Calculated properties

formula & symmetry & system & method & remark & result & experiment \\
\hline
ordered Mg$_{0.5}$Zn$_{0.5}$O & Cm, no. 8 & +2% uniaxial deformation along [100] & PET-OMat-S (machine-learned potential) & - & strain energy 1.911 meV per atom; applied uniaxial stress (σ > 0 for tension) 2.508 GPa & - \\
1T-HfSe2 & P-3m1 & - & PBE+D3(BJ) & - & VRH shear modulus G 27.17 GPa; isotropic Young's modulus in the Voigt–Reuss–Hill (VRH) scheme 65.42 GPa; elastic stiffness constant C$_{11}$ 120.4 GPa; elastic stiffness constant C$_{12}$ 23.57 GPa; elastic stiffness constant C$_{13}$ 8.94 GPa & - \\
ordered NaCuSe$_{0.5}$Te$_{0.5}$ & P4mm, no. 99 & - & revPBE & doubtful: it includes the strain energy of another functional's geometry & E$_{form}$ -0.5 eV per atom & - \\
Al$_6$NiTiMo & P2, no. 3 & under 7.5 GPa pressure & LDA & - & electronic DOS in a window of about ±0.2 eV centered on the Fermi energy 0.581 states/eV per atom & - \\
TaRuBa$_2$O$_6$ & Fm-3m, no. 225 & - & SevenNet-0 (machine-learned potential) & - & VRH shear modulus G 59.61 GPa; isotropic Young's modulus in the Voigt–Reuss–Hill (VRH) scheme 157.8 GPa; isotropic Poisson ratio (VRH) 0.323; polycrystalline longitudinal sound velocity 5.397 km s⁻¹; polycrystalline transverse sound velocity 2.758 km s⁻¹; Debye temperature from elastic constants 383.3 K & - \\
SbAlPAs & P3m1, no. 156 & - & PBEsol & without LO-TO splitting & ω$_{max}$(Γ) 474 cm^-1 & - \\
Mo$_2$W$_5$N$_7$ & P-6m2, no. 187 & - & PBEsol & - & a-axis lattice constant 2.848 Å; lattice parameter c 20.06 Å; volumetric mass density 14.25 g/cm^3; avg. NN distance r$_{NN}$ 2.164 Å; shortest N–X distance (X in the first shell) 2.141 Å; maximum first-shell bond length around nitrogen 2.220 Å & - \\
IrPtNi2Si4 & Pm & - & r2SCAN & - & E$_{form}$ -0.6 eV per atom & - \\
ordered AlIn$_{0.5}$Ga$_{0.5}$O$_3$ & R3, no. 146 & - & rSCAN & doubtful: it includes the strain energy of another functional's geometry & E$_{form}$ -2.6 eV per atom & - \\
LiNbO3-type manganese metastannate & - & - & PET-OMat-S (machine-learned potential) & - & K$_0$ 152 GPa & MnSnO3 (perovskite structure, Pnma): bulk modulus 196 GPa (powder, isothermal, zero-pressure value from 7-20 GPa data, derivative assumed 4, static compression) \\
ordered Si$_{2.5}$Ge$_{1.5}$C & I-4m2, no. 119 & under biaxial strain of +1% in the (001) plane & GFN1-xTB (tight binding) & - & volume 18 Å³/atom & - \\
TiSO$_5$ & Pnma, no. 62 & strained +4.5% in shear between [100] and [001] & r2SCAN+D3(BJ) & doubtful & average electron effective mass 1.19 m_e & - \\